NiPt (space group P3m1), (11-20) surface, 4.0 Å film by DFT (r2SCAN) → work function 4.7 eV